crystal & space group & system & method & net magnetic moment μ [μB per atom] \\
\hline
Cr$_{2}$P$_{2}$O$_{7}$ (chromium(II) diphosphate) & P2$_{1}$/c & - & DFT (r2SCAN) & 0.73 \\
UNi2Ge2 & I4/mmm & +2% biaxial strain in the (100) plane & DFT (PBEsol) & 0.00 \\
Co4 Ni1 Ru1 & P-6m2 & - & DFT (PBEsol) & 1.08 \\
ordered MoTaS$_{1.5}$Te$_{2.5}$ & P3m1 & - & r2SCAN+rVV10 & 0.12 \\